Calculated properties

(110) Ru2FeSn surface in Fm-3m, 8.7-Å-thick slab
functional: DFT (PBEsol)
workfunction: 4.67 eV